crystal; space group; functional; remark; result
Al6PAs4Sb; #25; DFT (PBEsol); doubtful: two programs disagree under PBEsol; hole mass (harmonic mean over directions) 0.461 m_e
NaPbIrH6; #156; mBJ; doubtful; hole mass (harmonic mean over directions) 2.215 m_e
Al2S2Te; #109; WC; -; hole mass (harmonic mean over directions) 1.702 m_e
chalcopyrite ZnGeN2; -; BEEF-vdW; -; hole mass (harmonic mean over directions) 0.388 m_e
Be4SO7; F-43m; DFT (r2SCAN); doubtful; hole mass (harmonic mean over directions) 1.415 m_e
MgInAlSe2S2; #5; DFT (PBEsol); doubtful; hole mass (harmonic mean over directions) 1.138 m_e
NaLaTe2; #166; r2SCAN+D4; -; hole mass (harmonic mean over directions) 0.887 m_e
Sb2ScAlO6; #160; HLE17; -; hole mass (harmonic mean over directions) 1.826 m_e
Pb2BiInS5; #36; r2SCAN+rVV10; -; hole mass (harmonic mean over directions) 0.516 m_e
MgTiRhAl; #216; LAK; doubtful; hole mass (harmonic mean over directions) 0.978 m_e
Na4H3F; #139; DFT (r2SCAN); -; hole mass (harmonic mean over directions) 1.527 m_e
K3Tl2InI6; #8; DFT (PBEsol); -; "hole mass (harmonic mean over directions) 1.446 m_e; shear modulus (Hill average) 5.67 GPa; Young's modulus (Hill average) 15.05 GPa; highest zone-centre vibration of the computed cell 111.0 cm⁻¹; energy of mixing from KTlI2 and KInI2 in the R3m structure -0.010 meV/atom; Poisson's ratio (Hill average) 0.328"
MgInNO; Pmc21; DFT-LDA; doubtful; hole mass (harmonic mean over directions) 1.437 m_e
In2Ga5P7; #119; DFT (r2SCAN); -; hole mass (harmonic mean over directions) 0.231 m_e
Mg4Bi2O; #139; r2SCAN+rVV10; doubtful: the gap is so narrow that the bands may be inverted; hole mass (harmonic mean over directions) 0.276 m_e
YSc2InN4; #25; DFT (PBEsol); -; "hole mass (harmonic mean over directions) 0.413 m_e; shear modulus (Hill average) 124.3 GPa; Young's modulus (Hill average) 306.1 GPa; Poisson's ratio (Hill average) 0.231; longitudinal speed of sound in a polycrystal 7.760 km/s"